Calculated properties

near-interface oxygen vacancy with H and F added to it in the a-SiO2/a-InGaZnO4 stack (model 2), 0.5 Å into the amorphous InGaZnO4 from interface 2 / HISS (remark: one site in one model; shallow levels aren't counted) / most stable charge state over the full EF range of the a-InGaZnO4 bandgap: 2 e
interstitial H atom in the vicinity of the a-Al2O3/a-InGaZnO4 interface, 1.7 Å into the amorphous InGaZnO4 from interface 1, bonded to 1 O at charge +1, bonded to 2 In at charge -1 / DFT-HSE06 (remark: one site in one model; shallow levels aren't counted) / most stable charge state over the full EF range of the a-InGaZnO4 bandgap: 1 e